Formula, Space group, expt., Method, Remark, Heat of formation [eV per atom]
NaLiTaNbO6, C2, -, MACE-MPA-0 (machine-learned potential), -, -2.68
YAl2N3, P-3m1, -, MACE-MPA-0 (machine-learned potential), -, -1.18
2H-silicon carbide, P63mc, "SiC (3C, F-43m): formation enthalpy -62.7 kJ/mol (298 K)", LAK, doubtful: it includes the strain energy of another functional's geometry, -0.30
Ta2TiAl9, Fmmm, -, MACE-MPA-0 (machine-learned potential), -, -0.36
Y3Sc2GaN6, Cm, -, PET-MAD-S 1.6 (machine-learned potential), -, -1.70
Tl2CO, P3m1, -, GGA-PBEsol, -, 0.54
CdZnGa4O8, F-43m, -, GGA-PBE, doubtful: it includes the strain energy of another functional's geometry, -1.66
Li5ClBr4, I4/mmm, -, GGA-PBE, -, -1.66
Ca3NF3, Pm-3m, -, GGA-PBEsol, -, -2.89
BaSrHfTiO6, F-43m, -, GGA-PBE, doubtful: it includes the strain energy of another functional's geometry, -3.23
In2MnSnTe4, I-42m, -, GGA-PBEsol, -, -0.11
Ta2CN, Cm, -, MACE-MPA-0 (machine-learned potential), -, -0.66
CaMgFeH6, F-43m, -, GGA-PBEsol, -, -0.48
Zn3Te2S, Cmc21, -, r²SCAN, -, -0.67
HfZr2MoB8, Pmmm, -, GGA-PBE, doubtful: it includes the strain energy of another functional's geometry, -0.83
Ca3ZnO4, Pm-3m, -, r²SCAN, -, -2.75